WC predicts that the (11-20) surface plane of CrCdSe2 (R3m) (slab thickness = 4.2 Å) (remark: doubtful: the gap is so narrow that the bands may be crossed or inverted) has a calculated energy band gap of 0.09 eV.

DFT (PBEsol) gives neutral V_Mn in layered MnLi2O3 (36-atom supercell, referenced to the pure elements) a defect formation energy of 8.01 eV.

r2SCAN meta-GGA predicts that In substituting for Ge (7-fold site) in NaGe5 (P-421m) (10% In) (remark: doubtful) has a mean density of states in a window of roughly ±0.4 eV centred on EF of 0.204 states/eV per atom.

DFT (PBEsol) predicts that neutral V_Si (site 2 of 2) in ZrHfSi2O8 (I-4) (24-atom supercell, referenced to the pure elements) has a defect formation energy of 14.25 eV.

DFT (PBEsol) gives the (11-20) surface of RbO3Br (R3m) (9.2 Å film) an electron affinity (EA) of 2.51 eV.

DFT-LDA gives a sheet of SnVS3Se (P21/m) (layer count 1) (remark: doubtful: it includes the strain energy of another functional's geometry) a formation energy of -0.54 eV atom⁻¹.

DFT (PBE) gives perovskite barium zirconium sulfide (remark: doubtful: it includes the strain energy of another functional's geometry) a formation energy of -1.97 eV atom⁻¹.

r2SCAN+D3(BJ) gives neutral V_Ga (next to 1 Ga and 3 Se) in Ga2In2SSe3 (P3m1) (32-atom supercell, referenced to the pure elements) (remark: doubtful: it includes the strain energy of another functional's geometry) a defect formation energy of 3.13 eV.

HSE06@PBE predicts that Zn2PI (R3m) has a calculated energy band gap of 1.78 eV.

DFT (PBE) predicts that the (0001) surface plane of D019 InTi3 (P63/mmc) (slab thickness = 7.1 Å) has a work function of 4.17 eV.

HSE06@PBE gives the (11-20) surface plane of Al2PAs (R3m) (slab thickness = 9.9 Å) a calculated energy band gap of 1.56 eV.

HSE06 hybrid DFT gives wurtzite AlAs (P63mc) a calculated largest energy gap near the Fermi level of 2.402 eV and a calculated energy of the lowest unoccupied state relative to the highest occupied state of 2.402 eV. Experimentally, AlAs (phase not stated) has a band gap of 2.24 eV (4 K).